Calculated properties

According to r2SCAN+rVV10, the reaction In-O + H2S → In-SH + H-O of one molecule with one In-O bond in amorphous InGaZnO4 (at one 2.09 Å bond picked for a low transition state, with the attacked In bonded to 5 O, and the leaving O to 1 Zn and 2 In at angles of 93° and 132° to the bond, in the product) (remark: a learned potential made the glass; other bonds change too; the molecule falls apart with next to no barrier) has an attacked-In Bader charge of 1.84 e, a partial charge (Bader) on the leaving O of -1.25 e, a net Bader charge on the reacting molecule's S of -0.68 e and a partial charge (Bader) on the transferred H of 0.60 e.